## trigonal Mg<sub>2</sub>ZrN<sub>2</sub> [P-3m1]
optB86b-vdW results
net magnetic moment: 0.0 μB/atom

## orthorhombic BaLaSi<sub>2</sub> [Cmcm]
r2SCAN results
theoretical band gap: 0.0 eV